Calculated properties

Compound, Symmetry, System, Functional, Remark, Result
InGa₄P₂Sb₃, #8, "lead dopant on a gallium site (next to 1 P and 3 Sb), site fraction 1/12", HSE06, -, density of states within about 0.4 eV of the Fermi level 0.102 states/eV per atom
Ni₂AuIn, #123, "neutral indium-on-gold antisite defect, supercell of 32 atoms", r2SCAN, "doubtful: the average over energy may be far from the value at the Fermi level itself, and can even change the other way", density of states within about 0.4 eV of the Fermi level 0.431 states/eV per atom
V₇Ni, #229, "neutral vanadium vacancy (next to 2 Ni and 6 V), supercell of 32 atoms", vdW-DF3-opt2, -, density of states within about 0.4 eV of the Fermi level 1.402 states/eV per atom
Fe13Ge3, Pm-3m, "Os substituting for Fe (site 2 of 4), 1 in 26", PBEsol, -, density of states within about 0.4 eV of the Fermi level 0.938 states/eV per atom; spin polarisation near the Fermi level 4.74 %; net spin moment of the cell 44.79 μB; largest spin moment on one atom 2.495 μB
GdPdCd, #189, -, PBEsol+U, -, density of states within about 0.4 eV of the Fermi level 0.644 states/eV per atom; spin polarisation near the Fermi level 10.54 %; largest spin moment on one atom 6.972 μB
SnPtTe4, P-1, -, LDA, -, density of states within about 0.4 eV of the Fermi level 0.314 states/eV per atom
Ti₆V₂CN₃, #8, -, BEEF-vdW, -, density of states within about 0.4 eV of the Fermi level 0.670 states/eV per atom
BaRhAl₆, #123, "neutral barium vacancy, supercell of 32 atoms", r2SCAN, -, density of states within about 0.4 eV of the Fermi level 0.402 states/eV per atom
Ti₂NbMn₃, #123, "neutral titanium vacancy, supercell of 24 atoms", r2SCAN, doubtful, density of states within about 0.4 eV of the Fermi level 0.773 states/eV per atom; spin polarisation near the Fermi level -46.39 %; net spin moment of the cell 11.93 μB; largest spin moment on one atom 3.142 μB
Hf₃Zr₃C₂N₄, #156, "neutral carbon vacancy (next to 6 Zr), supercell of 36 atoms", vdW-DF3-opt1, -, density of states within about 0.4 eV of the Fermi level 0.275 states/eV per atom
BaIrP, #198, "carbon dopant on a phosphorus site, site fraction 1/16", HSEsol, -, density of states within about 0.4 eV of the Fermi level 0.285 states/eV per atom
IrPt₂CuAl₈, #21, -, HSEsol, -, density of states within about 0.4 eV of the Fermi level 0.348 states/eV per atom